Calculated properties

| Formula | Case | Functional | Remark | Molecular adsorption energy (negative if bound) [eV] |
|---|---|---|---|---|
| clean TiN(100) | MoCl5 adsorbed on a full inhibitor layer of 1,2,4-triazole (bound by triazole → C2H2N3* + ½ H2; 5.6 per nm²), less one molecule per cell,, in-plane cell area 1.78 nm² | optB88-vdW//r2SCAN+rVV10 | not checked against measurements | -1.55 |
| non-crystalline SiO2 with 4.1 surface OH groups per square nanometer | MoOF4 adsorbed on a full inhibitor layer of (dimethylamino)trimethylsilane (bound by SiMe3(NMe2) + H* → SiC3H9* + C2H7N; 2.8 per nm²), in-plane cell area 1.45 nm² | ωB97M-V//r2SCAN+rVV10 | not checked against measurements; one patch of a glass that a learned potential made; the slab has a lower form | -0.49 |
| Cu(111) (clean surface) | RuO4 adsorbed on a full inhibitor layer of hexanethiol (bound by HexSH → C6H13S* + ½ H2; 6.1 per nm²), less one molecule per cell,, in-plane cell area 1.48 nm² | rev-vdW-DF2//r2SCAN+rVV10 | not checked against measurements | -2.33 |
| a-Si3N4 with an areal density of 4.3 per nm² for NH2 and 4.3 per nm² for NH | RuO4 adsorbed on a full inhibitor layer of pivalic acid (bound by tBuCOOH + NH2* → C5H9O2* + NH3; 3.4 per nm²), in-plane cell area 1.16 nm² | r2SCAN+rVV10 | not checked against measurements; its electronic state is in doubt; one patch of a glass that a learned potential made; the slab has a lower form | -0.35 |
| Mo(110) (clean surface) | Si(NCO)4 adsorbed, in-plane cell area 1.12 nm² | rev-vdW-DF2//r2SCAN+rVV10 | this method missed its lab check on desorption | -4.67 |
| Ru(0001) (clean surface) | 1-octanethiol adsorbed, in-plane cell area 1.57 nm² | RPBE//r2SCAN+rVV10 | not checked against measurements; crowded by its periodic images | 0.02 |
| W(110) (clean surface) | tetrakis(dimethylamido)hafnium adsorbed on a full inhibitor layer of pyridine (bound by pyridine → C5H4N* + ½ H2; 4.7 per nm²), in-plane cell area 1.48 nm² | optB88-vdW//r2SCAN+rVV10 | not checked against measurements | -0.85 |
| non-crystalline Al2O3 with 7.2 surface OH groups per square nanometer | WCl5 adsorbed on a full inhibitor layer of acetic acid (bound by AcOH + OH* → C2H3O2* + H2O; 5.4 per nm²), in-plane cell area 1.11 nm² | rev-vdW-DF2//r2SCAN+rVV10 | not checked against measurements; one patch of a glass that a learned potential made; the reference layer relaxed to a lower form; the slab has a lower form | -1.10 |
| Co(0001) (clean surface) | (cyclopentadienyl)trimethoxohafnium adsorbed, in-plane cell area 0.84 nm² | rev-vdW-DF2//r2SCAN+rVV10 | this method missed its lab check on desorption; crowded by its periodic images | -1.53 |
| a-WO3 surface (4.1 OH nm⁻²) representing the native oxide of tungsten | tetrakis(dimethylamido)hafnium adsorbed on a full inhibitor layer of trimethoxy(propyl)silane (bound by Si(nPr)(OMe)3 + H* → SiC5H13O2* + CH4O; 2.0 per nm²), in-plane cell area 1.46 nm² | rev-vdW-DF2//r2SCAN+rVV10 | not checked against measurements; its electronic state is in doubt; may be too low, as electrons probably enter the slab's coarsely sampled conduction band; one patch of a glass that a learned potential made; the adsorbed precursor has a lower state, perhaps behind a barrier | -0.40 |